zircon-type ZrSiO₄, F-N pair (F(O)–N(O)), charge +1, spin 1/2, about Cs symmetry, nucleus: Zr with 6 O at 2.07 to 2.25 Å, 1 N at 2.22 Å and 1 F at 2.61 Å, 2.22 Å from the atom with the most spin; PBEsol on HSE06 geometries; C_Q(⁹¹Zr): -48.0 MHz; integrated spin magnetization in the atom's Voronoi volume: -0.005 electrons
the aqueous conversion of [TeO(C2O4)(OH)4]²⁻ (octahedral, singlet, ligand bound by 1 carboxyl O) to [TeO2(C2O4)(OH)2]²⁻ (octahedral, singlet, ligand bound by 2 carboxyl O), balanced by liquid water; ligand, in any protonation state: oxalate; PBE0-D3(BJ)/SMD//B3LYP-D4 with no outer waters (remark: not checked against measurements); standard Gibbs free energy change at 25 °C: 2.6 kJ/mol
a-InGaZnO (In:Ga:Zn = 1:3:6), Ga atom (bonded to 5 O; 3.45 Å from the defect) at interstitial H (charge +1; as a hydroxyl; nearest metals Zn at 2.5 Å, Ga at 2.7 Å, In at 2.8 Å, Zn at 3.0 Å and Zn at 3.1 Å); LAK on r2SCAN geometries (remark: such values missed their lab check; a learned potential made the glass); ⁷¹Ga C_Q: -7.7 MHz
CO* decomposition to C* and O* over chlorine-covered Mo(110) (8.9 Cl adatoms per nm²), surface cell area 1.12 nm²; r2SCAN+rVV10//rev-vdW-DF2 (remark: the same calculation in rev-vdW-DF2 missed its lab check on clean surfaces' barriers; the barrier may be too high, as the path starts above the reactants' lowest state); activation barrier relative to the adsorbed reactant: 1.39 eV; transition-state energy relative to that on the clean surface, both referenced to the gas phase: 1.39 eV